Formula, Symmetry, Case, Functional, Remark, Electron affinity χ [eV], lab value
GaMo4Te4Se4, F-43m, "(111) slab, outermost layer Ga, subsurface Se, from the bulk band edges", HSE06, -, 5.0, -
Y2AlCrO6, P21/c, "(11-3) slab, outermost layer O, subsurface 3 O, from the bulk band edges", r2SCAN+U, -, 2.3, -
SnNb2O6, C2/c, "(100) surface, ending in half a plane of Sn over O, from the bulk band edges", r2SCAN, -, 3.3, -
BaFe4InO7, P21, "(001) slab, outermost layer Fe, subsurface O, from the bulk band edges", HSE06, -, 3.6, -
Ga7BN8, Cm, "(001) slab, outermost layer GaBN2, subsurface Ga2N2, from the bulk band edges", r2SCAN, -, 3.6, -
K4(H6TeO6)(P4O12)·2H2O, C2/c, "(001) slab, outermost layer 2 H, subsurface HO2 (out of KH2O3), O and Te, from the bulk band edges", r2SCAN, -, 2.2, -
Cu4FeGe2S7, C2, "(100) slab, outermost layer CuS, subsurface CuS and GeS, from the bulk band edges", r2SCAN, -, 4.6, -
Ba3CaRuO6, R-3c, "(11-20) slab, outermost layer 2 Ba, subsurface 2 O, from the bulk band edges", HSE06, "The ionisation energy lies outside the usual range, so it may be wrong", 0.7, -
LiScS2, R-3m, "(10-14) slab, outermost layer LiScS2, subsurface LiScS2, from the bulk band edges", r2SCAN, -, 3.8, -
GdH3 (gadolinium(III) hydride), P-3c1, "(10-11) slab, outermost layer 2 H, subsurface H and Gd, from the bulk band edges", r2SCAN, -, 4.0, -
Li3Sr2NbN4, Pnnm, "(001) slab, outermost layer Li2SrN2, subsurface Li2Sr2Nb2N4, from the bulk band edges", r2SCAN, -, 0.5, -
Na2MnGeO4, Pc, "(011) slab, outermost layer half a layer of Na, subsurface Na and O, from the bulk band edges", r2SCAN+U, -, 1.7, -
AgBS2, C2/c, "(010) surface, ending in 2 S over Ag, from the bulk band edges", HSE06, -, 3.5, -
BaMo3O10, P21/c, "(001) surface, ending in O over O and Ba, from the bulk band edges", r2SCAN, -, 4.3, -
Ca2B6O11 (dicalcium hexaborate), P21/c, "(001) slab, outermost layer BO (out of BO2), subsurface B, O (out of BO2), O, BO, BO, CaO2, 2 O, BO, Ca, BO, BO, Ca, BO, 2 O, CaO2, BO, BO, O and BO2, from the bulk band edges", r2SCAN, -, 1.5, -
Sr2ScGaTe5, Cmc21, "(010) surface, ending in ScTe over Te, from the bulk band edges", r2SCAN+rVV10, -, 4.3, -
Cu4CdZnSn2S8, P-42m, "(001) slab, outermost layer half a layer of Cu, subsurface 2 S and ZnSn, from the bulk band edges", r2SCAN, -, 4.6, -
RbPrTe4, P4/nbm, "(100) slab, outermost layer 2 Te, subsurface RbPr, from the bulk band edges", r2SCAN+rVV10, 4f levels left out, 3.7, -
antifluorite dilithium selenide, Fm-3m, "(110) slab, outermost layer Li2Se, subsurface Li2Se, from the bulk band edges", HSE06, -, 2.0, -
CaZrGeO5, P-1, "(100) slab, outermost layer Ca, subsurface O, from the bulk band edges", HSE06, -, -0.2, -
SrSbAsO6, P312, "(10-10) slab, outermost layer 2 O, subsurface Sb, from the bulk band edges", HSE06, -, 4.1, -
ZnO (zinc monoxide), P63mc, "(10-10) slab, outermost layer half a layer of ZnO, subsurface ZnO, from the bulk band edges", r2SCAN, -, 4.7, "ZnO (wurtzite, P63mc): electron affinity = 4.35 eV"
C12H10Eu2O16, P-1, "(1-10) slab, outermost layer H, subsurface half a layer of O and H, from the bulk band edges", r2SCAN+rVV10, -, 6.8, -
Mn2AlCr3Se8, R-3m, "(01-12) slab, outermost layer half a layer of Mn, subsurface 2 Se and 2 Cr, from the bulk band edges", HSE06, -, 4.9, -
SrMoF6, R-3, "(0001) surface, ending in Sr over 3 F, from the bulk band edges", HSE06, -, 3.8, -
Ga2SnO4, Ama2, "(100) slab, outermost layer half a layer of SnO, subsurface O, from the bulk band edges", HSE06, -, 3.0, -
Bi4O7, P-1, "(100) slab, outermost layer half a layer of Bi2O2, subsurface 3 O, from the bulk band edges", r2SCAN, -, 4.7, -
C14H6K2O18Tb2, P-1, "(01-1) surface, ending in H (out of HO) over half a plane of H, K, O, O (out of HO) and H, from the bulk band edges", HSE06, 4f levels left out, 2.1, -
SrCaTe2, R-3m, "(10-14) slab, outermost layer SrCaTe2, subsurface SrCaTe2, from the bulk band edges", r2SCAN+rVV10, -, 2.8, -
Sr2Ga2S5, Pbca, "(001) slab, outermost layer Sr, subsurface S, from the bulk band edges", r2SCAN, -, 1.6, -
HgC4N3H5Cl2, P21/m, "(011) slab, outermost layer H (out of NH2), subsurface H (out of HCl2), 2 C (out of C3N), CNH (out of HgC2N2H2), CN (out of C3N), Cl (out of HCl2), NH (out of NH2) and H, from the bulk band edges", r2SCAN+rVV10, -, 2.7, -
Sc6MoO12, R-3, "(10-11) slab, outermost layer 2 O, subsurface Sc, from the bulk band edges", r2SCAN, -, 4.3, -